First-principles data

compound & space group & system & method & remark & result \\
\hline
CoPt$_6$Fe$_5$ & Cmmm, #65 & - & OFR2 & - & calculated band gap 0.00 eV \\
HfTi$_3$Se$_8$ & C2/m, #12 & +1.5% biaxial strain in the (001) plane, other dimensions held & GFN1-xTB (tight binding) & doubtful: it relaxed to a cell whose proportions differ from the given one's by over 8% & electronic density of states near the Fermi level (within about 0.4 eV) 1.667 states/eV per atom; ΔE vs. the undeformed cell 3.744 meV/atom; mean in-plane stress (negative in compression) 2.058 GPa \\
La2Ir4GaSn3 & P-4m2 & - & HSE06 & - & calculated band gap 0.00 eV \\
ScPt$_5$Sb & P4/mmm, #123 & - & r2SCAN & - & formation energy -0.82 eV per atom \\